PtIn6Ge2O9 [No. 225] by HSE06 => computed smallest direct gap 2.63 eV
BaMo2(PO4)3 [No. 9] by r2SCAN+U => energy relative to the most stable decomposition products 15 meV atom⁻¹
HgGa2Se3 [No. 12] by r2SCAN => theoretical density 5.87 g cm⁻³, energy relative to the most stable decomposition products 73 meV atom⁻¹, crystal binding energy relative to isolated atoms 2.80 eV atom⁻¹
Ta5Ga2C3 [No. 166] by r2SCAN => E_f -0.6 eV atom⁻¹
NaAl5Ti2O12 [No. 55] by r2SCANh => high-frequency dielectric constant ε_∞ 3.46, frequency of the softest optical mode at the Brillouin-zone center 85 cm-1, highest phonon frequency at Γ with the non-analytical term correction 937 cm-1
Cu2ZnGeTeS3 [P1], temperature: 900, bands: hse06, carriers: electrons, doping: 19 by strained cells' stresses (r2SCAN+rVV10) => longitudinal modulus used as AMSET input 121 GPa
Ge3SbTe6 [No. 11], (10-2) surface by r2SCAN+rVV10 (remark: perhaps lowered by a distortion) => specific surface energy 0.2 J m⁻²
BaPd2Sn [No. 59] by the Boltzmann equation for a metal (on r2SCAN's electron-phonon coupling, with PBEsol's spin-orbit correction) => r2SCAN electron mean free path at 300 K, including any spin-orbit correction 7.7 nm, phonon-limited electrical resistivity at 300 K 34.46 μΩ·cm, line resistivity at 8 nm linewidth and 300 K (square cross-section, r2SCAN with any spin-orbit coupling correction) 30.7 μΩ·cm, r2SCAN Drude scattering time τ of electrons at 300 K, including any SOC correction 9.1 fs, r2SCAN electrical resistivity anisotropy ratio (max/min, including any SOC correction) 42.15, electrical resistivity due to phonon scattering at 300 K in the direction of highest conductivity (r²SCAN plus any spin-orbit coupling correction) 21.43 μΩ·cm
Mo3Te4 [R-3] by r2SCAN => theoretical density 7.17 g cm⁻³, energy relative to the most stable decomposition products -42 meV atom⁻¹, crystal binding energy relative to isolated atoms 4.01 eV atom⁻¹, DOS at the Fermi level 0.32 per eV per atom
MgGa2SnN4 [No. 31] by r2SCAN => theoretical density 5.58 g cm⁻³, energy relative to the most stable decomposition products 20 meV atom⁻¹, crystal binding energy relative to isolated atoms 4.26 eV atom⁻¹
Sm4RhIn [F-43m], (511) surface by r2SCAN => specific surface energy 1.1 J m⁻²
Sc3Sn7 [No. 65] by r2SCAN => red-green coordinate a* minus yellow-blue coordinate b* 1.3